cubic BF4InTe (space group #216), neutral v_In defect, 28-atom cell
functional: DFT (PBE)
remark: doubtful: the average over energy may be far from the value at the Fermi level itself, and can even change the other way
density of electronic states g(E) within roughly 0.4 eV on either side of the Fermi level: 0.378 states/eV per atom

monoclinic AsNb2P5Ta3V (space group #8)
functional: rSCAN
remark: doubtful: it includes the strain energy of another functional's geometry
heat of formation: -0.98 eV per atom

trigonal InN3ScY (space group #156)
functional: SCAN
calculated widest band gap in the vicinity of the Fermi level: 1.586 eV
calculated energy separation between the highest filled and lowest empty states: 1.586 eV

orthorhombic NbPS (space group #71), neutral v_P defect, 30-atom cell, from the pure elements
functional: DFT (PBE)
ΔE_f: 1.40 eV